Compound; Space group; System; Functional; Remark; Result
InCrSe₃; Pnma, #62; T/K = 300; r2SCAN+rVV10; -; "median vg of heat-carrying phonons along the direction of lowest κ 1.3 km s⁻¹; median lifetime of heat-carrying phonons along the direction of lowest thermal conductivity 79 ps"
SrZn2P2; P-3m1; at 300 K; r²SCAN; -; "phonon frequency at which cumulative κ_lat reaches 50% of the total 69 1/cm; phonon frequency at which cumulative κ_lat reaches 90% of the total 106 1/cm"
6H-TlNiF₃; -; T/K = 300; r2SCAN+U; -; "κL along a 1.5 W/(m K); κL along b 1.5 W/(m K); lattice part of the thermal conductivity along c 1.8 W/(m K)"
BaGa2Se4; Cccm; at 600 K; r2SCAN+rVV10; -; "κ-weighted median phonon group velocity for transport along the most conductive direction 1.4 km s⁻¹; median τ of heat-carrying phonons along the κ_max direction 5.9 ps"
Na₅Dy₄Si₄O₁₆F; I4̄, #82; -; r²SCAN; -; "frequency of the strongest IR mode 933 1/cm; intensity of the strongest infrared line 3418 km/mol; total IR intensity 17472 km/mol; max. polar LO freq. 1039 1/cm"
RbLi(BH₄)₂; Cmc2₁, #36; n-type conduction; r2SCAN + SOC; -; "900 K Seebeck coefficient when doped to 1e+18 carriers per cubic centimeter -585 uV/K; 900 K Seebeck coefficient when doped to 1e+19 carriers per cubic centimeter -388 uV/K; 900 K Seebeck coefficient when doped to 1e+20 carriers per cubic centimeter -198 uV/K; 900 K Seebeck coefficient when doped to 1e+21 carriers per cubic centimeter -58 uV/K"
ZnGaAlTe₄; I4̄, #82; -; r2SCAN and r2SCAN+rVV10; signs depend on the cell's orientation; "electro-optic tensor element r41 -4.42 pm/V; electro-optic tensor element r63 -4.27 pm/V; electro-optic tensor element r51 0.76 pm/V; electro-optic tensor element r13 0.62 pm/V"
Sr₆Te₅Se; C2/m, #12; T/K = 300; r2SCAN+rVV10; -; "wavenumber below which modes carry 50% of the heat in a polycrystal with 100 nm grains 60 1/cm; wavenumber below which modes carry 90% of the heat in a polycrystal with 100 nm grains 96 1/cm"